Computed values

With DFT-r2SCAN, we obtain for YIr3B2 (space group P6/mmm) a density of 14.23 g/cm³, an energy above competing phases of 13 meV/atom, a cohesive energy of 7.07 eV/atom and a states at Fermi level of 0.28 per eV per atom.

Calculations on KYPt2Sb2 (space group P6_3/mmc) with DFT-PBEsol yield a density of 8.31 g/cm³ and a states at Fermi level of 0.87 per eV per atom.

Calculations on SrCaAl4As4 (space group P-3m1) with r²SCAN+rVV10 yield a density of 3.74 g/cm³, an energy above competing phases of 41 meV/atom and a cohesive energy of 3.96 eV/atom.

In experiments on PdCl2 (phase not stated), the cohesive energy is 2.83 eV per atom (heats of formation). In experiments on PdCl2 (rhombic, Pnnm), the density is 4 g/cm³. Calculations on PdCl2 (space group Pnnm) with DFT-PBE yield a density of 3.04 g/cm³, an energy above competing phases of 26 meV/atom and a cohesive energy of 2.70 eV/atom.

Calculations on AgTeS (space group P2_13) with DFT-r2SCAN yield a density of 6.13 g/cm³, an energy above competing phases of 46 meV/atom, a cohesive energy of 2.73 eV/atom and a states at Fermi level of 0.57 per eV per atom.

Calculations on KAlTiO4 (space group I-4) with DFT-r2SCAN yield a density of 2.44 g/cm³, an energy above competing phases of 25 meV/atom and a cohesive energy of 5.97 eV/atom.

Calculations on NaCuS (space group P6_3/mmc) with DFT-r2SCAN yield a density of 3.71 g/cm³, an energy above competing phases of 12 meV/atom and a cohesive energy of 3.44 eV/atom.

With DFT-r2SCAN, we obtain for LuHfAu4 (space group P4/mmm) a density of 16.63 g/cm³, a cohesive energy of 4.83 eV/atom and a states at Fermi level of 0.224 per eV per atom.

Calculations on ZrV3H4 (space group R-3m) (no spin) with DFT-r2SCAN yield a density of 5.52 g/cm³, a cohesive energy of 3.90 eV/atom and a states at Fermi level of 0.469 per eV per atom.

With DFT-r2SCAN, we obtain for Zr7F26 (space group Ibam) a density of 3.85 g/cm³ and a cohesive energy of 5.82 eV/atom.

Calculations on HfNb3GaC3 (space group R3m) with DFT-r2SCAN yield a density of 8.85 g/cm³, a cohesive energy of 7.13 eV/atom and a states at Fermi level of 0.209 per eV per atom.

Calculations on ScMoB4 (space group Immm) with DFT-r2SCAN yield a density of 5.59 g/cm³, an energy above competing phases of 35 meV/atom, a cohesive energy of 6.48 eV/atom and a states at Fermi level of 0.31 per eV per atom.

Calculations on Li3Pd2 (space group R-3m) with DFT-r2SCAN yield a density of 5.70 g/cm³, an energy above competing phases of 21 meV/atom, a cohesive energy of 2.94 eV/atom and a states at Fermi level of 0.20 per eV per atom.

With DFT-r2SCAN, we obtain for SrIr6Sb4 (space group P-6m2) a density of 13.99 g/cm³, an energy above competing phases of 198 meV/atom, a cohesive energy of 5.17 eV/atom and a states at Fermi level of 0.52 per eV per atom.

Calculations on KZnSb (space group P4/nmm) with DFT-HSE06 yield a density of 4.29 g/cm³ and an energy above competing phases of 43 meV/atom.

With DFT-r2SCAN, we obtain for TcRh2 (space group P6_3/mmc) a density of 12.10 g/cm³, an energy above competing phases of 58 meV/atom, a cohesive energy of 5.83 eV/atom and a states at Fermi level of 1.09 per eV per atom.

With optB86b-vdW, we obtain for Ta2Te3 (space group C2/m) a density of 9.44 g/cm³, an energy above competing phases of -13 meV/atom and a states at Fermi level of 0.47 per eV per atom.

With DFT-PBEsol, we obtain for CaHo3Ni4B16 (space group I4mm) a density of 6.66 g/cm³ and a states at Fermi level of 0.18 per eV per atom.

Calculations on MoTc3Al2B4 (space group Amm2) with DFT-r2SCAN yield a density of 7.64 g/cm³, an energy above competing phases of -3 meV/atom, a cohesive energy of 6.15 eV/atom and a states at Fermi level of 0.27 per eV per atom.

With r²SCAN+rVV10, we obtain for Mg3SbN (space group Pm-3m) a density of 4.26 g/cm³, an energy above competing phases of -57 meV/atom and a cohesive energy of 3.39 eV/atom.

In experiments on BaSe2 (C2/c), the density is 4.94 g/cm³ (ThC2 type, X-ray diffraction). Calculations on BaSe2 (space group C2/c) with r²SCAN+rVV10 yield a density of 4.96 g/cm³, an energy above competing phases of 11 meV/atom and a cohesive energy of 4.18 eV/atom.

Experimentally, TiSi2 (Fddd) has a density of 4 g/cm³ (orthorhombic). Calculations on C54-TiSi2 with DFT-PBEsol yield a density of 4.17 g/cm³ and a states at Fermi level of 0.37 per eV per atom.

Calculations on Cu2ZnI6 (space group P2) with r²SCAN+rVV10 yield a density of 4.46 g/cm³, an energy above competing phases of 115 meV/atom, a cohesive energy of 2.30 eV/atom and a states at Fermi level of 0.48 per eV per atom.

Calculations on NaNbTe2 (space group P-6m2) with r²SCAN+rVV10 yield a density of 6.10 g/cm³ and a cohesive energy of 3.98 eV/atom.